Formula & Space group & Case & Theory & Result \\
\hline
tetragonal ordered Ga$_{0.25}$Al$_{0.75}$Sb & I$\bar{4}$2m, no. 121 & temperature: 300 & r2SCAN+rVV10 & lattice thermal conductivity in its best direction at 300 K by the Boltzmann equation in r2SCAN 41.20 W/(m K); mean lattice thermal conductivity with one isotope of each element at 300 K by the Boltzmann equation in r2SCAN 41.46 W/(m K); share of the heat-carrying phonons' scattering that is by four-phonon collisions at 300 K by the Boltzmann equation in r2SCAN 16.3 %; free path beyond which half of the heat is carried at 300 K by the Boltzmann equation in r2SCAN 947.2 nm; lattice thermal conductivity along a at 300 K by the Boltzmann equation in r2SCAN 41.20 W/(m K); lattice thermal conductivity along b at 300 K by the Boltzmann equation in r2SCAN 41.20 W/(m K) \\
orthorhombic CsBaP & Pbcn, no. 60 & - & r2SCAN+rVV10 & lattice thermal conductivity in its best direction at 300 K by the Boltzmann equation in r2SCAN 0.71 W/(m K) \\
rhombohedral TlHg$_3$Cd$_3$GeAs$_3$Se$_{12}$ & R3, no. 146 & temperature: 300 & r2SCAN+rVV10 & lattice thermal conductivity in its best direction at 300 K by the Boltzmann equation in r2SCAN 0.22 W/(m K); mean lattice thermal conductivity with one isotope of each element at 300 K by the Boltzmann equation in r2SCAN 0.19 W/(m K); share of the heat-carrying phonons' scattering that is by four-phonon collisions at 300 K by the Boltzmann equation in r2SCAN 23.8 %; free path beyond which half of the heat is carried at 300 K by the Boltzmann equation in r2SCAN 0.9 nm; lattice thermal conductivity along a at 300 K by the Boltzmann equation in r2SCAN 0.18 W/(m K); lattice thermal conductivity along b at 300 K by the Boltzmann equation in r2SCAN 0.18 W/(m K) \\
monoclinic Ba$_3$AlN$_3$ & P2$_1$/c, no. 14 & temperature: 300 & r2SCAN & lattice thermal conductivity in its best direction at 300 K by the Boltzmann equation in r2SCAN 2.02 W/(m K); mean lattice thermal conductivity with one isotope of each element at 300 K by the Boltzmann equation in r2SCAN 1.73 W/(m K); share of the heat-carrying phonons' scattering that is by four-phonon collisions at 300 K by the Boltzmann equation in r2SCAN 6.3 %; free path beyond which half of the heat is carried at 300 K by the Boltzmann equation in r2SCAN 23.7 nm; lattice thermal conductivity along a at 300 K by the Boltzmann equation in r2SCAN 1.41 W/(m K); lattice thermal conductivity along b at 300 K by the Boltzmann equation in r2SCAN 1.80 W/(m K) \\